- Ti$_{3}$V$_{2}$Ge$_{3}$ (space group P6$_{3}$/mcm): r²SCAN+rVV10 ΔH$_{f}$ -0.70 eV atom⁻¹
- Rb3I2Br (space group Immm), (001) surface: r²SCAN+rVV10 E$_{surf}$ 0.24 J m-2
- Tl$_{2}$BaSe$_{2}$ (space group R$\bar{3}$m): G0W0 with spin-orbit coupling calculated band gap 2.26 eV
- MgCd7O8 (space group Cm): the study of doping limits (r²SCAN, against HSE06's band edges) n-type pinning energy below the CBM -2.09 eV, E$_{pin}$(p-type) − E$_{VBM}$ 0.41 eV
- LiBSe$_{2}$ (space group I$\bar{4}$2d): the study of doping limits (r²SCAN, against HSE06's band edges) n-type pinning energy below the CBM 1.63 eV
- Ta$_{2}$TeS$_{3}$ (space group Imm2): r2SCAN meta-GGA bulk modulus B$_{0}$ 33 GPa
- Sr$_{10}$O(PO$_{4}$)$_{6}$ (space group P3), neutral V$_{O}$ center: r2SCAN meta-GGA total magnetic moment change ΔM upon vacancy formation 0.00 Bohr magnetons
- Cu$_{2}$BeSiTe$_{4}$ (space group I$\bar{4}$2m): r²SCAN+rVV10 calculated density 5.64 g/cc, decomposition energy ΔE$_{d}$ (compound minus competing phases) 33 meV/atom, cohesion energy 3.52 eV atom⁻¹
- LiMo2O4 (space group Imma), (001) surface: r²SCAN+U+rVV10 E$_{surf}$ 1.45 J m-2
- cubic BaSnO3 (space group Pm-3m): r2SCAN meta-GGA (remark: no self-trapped carrier was found) energy gain on self-trapping of an excess electron 0.00 eV
- Ag$_{2}$CdSnTe$_{4}$ (space group I$\bar{4}$2m): HSE06+D3 ΔH$_{f}$ -0.21 eV atom⁻¹
- Sc$_{3}$CO$_{2}$ (space group C2/m): r2SCAN meta-GGA shear modulus G 133 GPa, Young's modulus 321 GPa
- Sr3Ga5 (space group P63/mmc), (0001) surface: r2SCAN meta-GGA WF 2.68 eV
- CuHgTe$_{2}$ (space group I$\bar{4}$2d): HSE06+D3 magnetization M 0.00 μ_B/atom
- Hf$_{3}$Al$_{4}$C$_{6}$ (space group R$\bar{3}$m): DFT (PBEsol) magnetization M 0.00 μ_B/atom
- Cu$_{2}$InBS$_{4}$ (space group I$\bar{4}$): derived from a search for surface states (r²SCAN) semilocal E$_{g}$(surface)/E$_{g}$(bulk) 99 %
- Y$_{4}$Se$_{3}$ (space group Cmmm): r2SCAN meta-GGA surface energy γ of the lowest-energy face in its most stable termination 0.39 J m-2, Φ (lowest-energy face, lowest-energy termination) 2.99 eV
- TiZn$_{4}$ (space group R$\bar{3}$m): r²SCAN+rVV10 bulk modulus B$_{0}$ 105 GPa
- Sr3Ge2O7 (space group I4/mmm), no spin: r2SCAN meta-GGA calculated band gap 2.32 eV
- Pr$_{11}$Ni$_{4}$In$_{9}$ (space group Cmmm): r²SCAN+rVV10 bulk modulus B$_{0}$ 63 GPa
- infinite-layer SrCuO$_{2}$: r²SCAN+U ΔH$_{f}$ -1.98 eV atom⁻¹
- Sc$_{5}$Zr$_{3}$N$_{8}$ (space group R$\bar{3}$m), rich: N: r2SCAN meta-GGA surface energy γ of the lowest-energy face in its most stable termination at the nitrogen-rich limit 1.49 J m-2, work function of the most stable termination of the lowest-energy surface in the N-rich limit 1.96 eV
- PbTi$_{2}$SnO$_{6}$ (space group P4mm), neutral V$_{Pb}$ center: r2SCAN meta-GGA total magnetic moment change ΔM upon vacancy formation 0.00 Bohr magnetons
- Ag$_{2}$ZrF$_{7}$ (space group C2/c): r²SCAN+rVV10 (remark: the magnetic order is undecided) maximum local magnetic moment 0.32 Bohr magnetons, saturation magnetisation μ_0M_s 0.10 T, energy gain of the FM state over the most stable alternative spin configuration 0.0 meV per magnetic atom